First-principles data

formula; system; functional; remark; effective U for charge state -1 [eV]
near-interfacial Sn atom occupying one Si site in a stack of SiO₂ on the polar planes of 4H-SiC; 1.2 Å into the amorphous SiO2 from interface 2, the C face, (000-1), of 4H-SiC against SiO2, at a site bonded to 1 C + 3 O; r²SCAN; "one site in one model; includes a wider rearrangement of the stack; its depth differs with its charge; the same calculation in HSE06 missed its lab check"; 0.71